First-principles data

When LiSi2As3 (Cc, no. 9) is calculated with r²SCAN shifted to the HSE06 gap, the n_b(589 nm) is 3.62, the 589 nm refractive index along an indicatrix axis inclined at 8° to a is 3.69 and the n(589 nm) nearly ⊥ ab is 3.82. We ran DFT (r2SCAN) on IrGa5 (I4/mcm, no. 140) (remark: metallic, and in good metals electrons carry most of the heat) and found that its bulk/shear modulus ratio is 2.54, its v_l is 4.26 km/s, its v_t is 2.16 km/s, its Debye velocity is 2.42 km/s, its T_Debye is 281 K and its minimal lattice thermal conductivity (k_min) is 0.73 W m⁻¹ K⁻¹. We ran r²SCAN+rVV10 on CsCeS2F (P21/m, no. 11) and found that its stiffness coefficient c44 is 16.4 GPa, its stiffness coefficient c55 is 4.0 GPa, its stiffness coefficient c66 is 13.7 GPa, its stiffness coefficient c15 is 3.6 GPa, its stiffness coefficient c25 is 1.1 GPa and its stiffness coefficient c35 is -0.5 GPa. We ran DFT (r2SCAN) on Ti5Ru (P63/mmc, no. 194) and found that its number of 3d electrons per titanium atom in filled states is 2.9, its centroid of the occupied Ti 3d PDOS (E_F = 0) is -1.18 eV, its number of 4d electrons per ruthenium atom in filled states is 7.5 and its centroid of the occupied Ru 4d PDOS (E_F = 0) is -2.72 eV. When KAg2AsCl6 (R3) is calculated with hybrid DFT (HSE06), the calculated E_g is 3.96 eV. We ran r²SCAN+SOC on C19H13ClN2O2 (P-1, no. 2) and found that its r2SCAN band gap with spin-orbit coupling is 1.35 eV. When ScMgCo4 (F-43m, no. 216) is calculated with DFT (r2SCAN), the Sc atomic magnetic moment μ(Sc) is -0.42 Bohr magnetons, the Mg atomic magnetic moment μ(Mg) is -0.10 Bohr magnetons and the Co atomic magnetic moment μ(Co) is 1.75 Bohr magnetons. When Li2PbUBr8 (P-1) is calculated with hybrid DFT (HSE06), the calculated E_g is 2.74 eV.